Crystal & Symmetry & Case & Theory & Remark & Single-atom hydrogen binding energy in the host [eV] & V(host + one H atom) − V(host) [Å^3] & Change in total magnetic moment of the cell on adding one H atom [Bohr magnetons] \\
\hline
BeLi2SiTe4 & I-4, No. 82 & interstitial H atom (H_i) & DFT-r2SCAN & - & -0.98 & 22.4 & 1 \\
Ho2ScNi2 & C2/m & interstitial H & DFT-r2SCAN & 4f moments left out & 0.90 & 0.4 & 0.00 \\
CuRh2Ge & Fm-3m, No. 225 & interstitial H atom (H_i) & DFT-r2SCAN & - & -0.91 & 4.3 & 0.00 \\
CaAl6 & P42/mnm & interstitial H & DFT-PBEsol & - & -0.13 & 1.7 & 0.00 \\
Al4CoNd & Pmma, No. 51 & interstitial H atom (H_i) & DFT-r2SCAN & 4f moments left out & -0.29 & 2.3 & 0.00 \\
Ta2HfC3 & Immm, No. 71 & interstitial H atom (H_i) & DFT-r2SCAN & - & -1.72 & 3.6 & 0.00 \\
Pt2LuSi2 & P4/nmm, No. 129 & interstitial H atom (H_i) & DFT-r2SCAN & - & -0.61 & 1.8 & 0.00 \\
Al8Cu4Lu & I4/mmm, No. 139 & interstitial H atom (H_i) & DFT-r2SCAN & - & -0.74 & 2.7 & 0.00 \\
Mg2Sc & P63/mmc, No. 194 & interstitial H atom (H_i) & DFT-r2SCAN & - & 0.55 & 1.0 & -1.6 \\
B31 NiSi & - & interstitial H atom (H_i) & DFT-r2SCAN & - & -1.13 & 3.2 & 0.00 \\
Ir2YSi2 & P4/nmm, No. 129 & interstitial H atom (H_i) & DFT-r2SCAN & - & -0.39 & 2.2 & 0.00 \\
Ru2B3 & P63/mmc, No. 194 & interstitial H atom (H_i) & DFT-r2SCAN & - & -1.30 & 3.5 & 0.00 \\
Ni4La3 & Immm, No. 71 & interstitial H atom (H_i) & DFT-r2SCAN & - & 0.58 & 7.7 & 0.00 \\
Pd6B & P2/c, No. 13 & interstitial H atom (H_i) & DFT-r2SCAN & - & 0.33 & 3.5 & 0.00 \\
Mg2Lu Laves phase & - & interstitial H atom (H_i) & DFT-r2SCAN & - & 0.51 & 0.9 & 0.00 \\
Pd5Y3 & Cmcm, No. 63 & interstitial H atom (H_i) & DFT-r2SCAN & - & 0.09 & 3.2 & 0.00 \\